Computed values

Q: What does SevenNet-l3i5 (machine-learned potential) give for BaSrZr2O6 (space group P4/mmm)?
A: The E − E(Pmm2) is 1.27 meV atom⁻¹.

Task: estimate the r2SCAN result for Pb2SnTiO6 (space group Pm) (remark: doubtful: it includes the strain energy of another functional's geometry).
Answer: E − E(Pmm2) -17.17 meV atom⁻¹

Q: What does PBE give for Pb2ZrTiO6 (space group R3m)?
A: The E − E(Pmm2) is 6.04 meV atom⁻¹.

Task: estimate the revPBE result for Pb2ZrSnO6 (space group P4mm).
Answer: E − E(Pmm2) -5.86 meV atom⁻¹

Task: estimate the LDA result for TiMo (space group Pm-3m) (remark: doubtful: it includes the strain energy of another functional's geometry).
Answer: E − E(Pmm2) 37.97 meV atom⁻¹

Q: What does revPBE give for Pb2HfTiO6 (space group P4mm) (remark: doubtful: it includes the strain energy of another functional's geometry)?
A: The E − E(Pmm2) is -5.54 meV atom⁻¹.

Task: estimate the rev-vdW-DF2 result for ordered PbS0.25Se0.75 (space group P4/mmm).
Answer: E − E(Pmm2) 0.06 meV atom⁻¹

Task: estimate the PBEsol result for ditantalum pentoxide (space group Pmmn).
Answer: E − E(Pmm2) -29.88 meV atom⁻¹

Task: estimate the PBEsol result for FeCo3 (space group Pm-3m) (remark: doubtful: it includes the strain energy of another functional's geometry).
Answer: E − E(Pmm2) -27.24 meV atom⁻¹

Task: estimate the WC result for TiNbN2 (space group I41/amd) (remark: doubtful: it includes the strain energy of another functional's geometry).
Answer: E − E(Pmm2) -117.7 meV atom⁻¹